Computed values

| Formula | System | Theory | Remark | Result |
|---|---|---|---|---|
| F on N's site near the interface of Al2O3 on GaN(0001) | 4.7 Å into the GaN from interface 1, the Ga face, (0001), of GaN against Al2O3 | HSE06 | one site in one model; this method missed its lab check | transition level above valence band of GaN (+2/0) 2.59 eV |
| interstitial H near the interface of Si3N4 on the polar faces of GaN | 3.7 Å into the GaN from interface 1, the Ga face, (0001), of GaN against Si3N4, bonded to 1 N at charge +1, bonded to 2 Ga at charge -1 | TASK | one site in one model; a metastable level in HSE06; the H stays a proton, with its electrons on the stack's own atoms; the same calculation in HSE06 missed its lab check | transition level above valence band of GaN (+1/0) 2.97 eV |
| V_N–H pair near the SiO2/GaN heterointerface on the polar faces | 5.9 Å deep in GaN, interface 2, N-face (000-1) GaN/SiO2 | TASK | one site in one model; a metastable level in HSE06; the passivant doesn't stay bonded at the defect; an unsure charge correction; its depth differs with its charge; the same calculation in HSE06 missed its lab check | transition level above valence band of GaN (+4/+3) 0.29 eV |
| a Ga vacancy near the interface of pseudomorphic Al0.25Ga0.75N on GaN(0001) | 4.2 Å into the GaN from interface 2, the N face, (000-1), of GaN against Al0.25Ga0.75N, at a site bonded to 4 N | TASK | one site in one model; a metastable level in HSE06; the defect moves or rebonds away from this site; includes a wider rearrangement of the stack; the same calculation in HSE06 missed its lab check | transition level above valence band of GaN (+3/+2) 0.62 eV |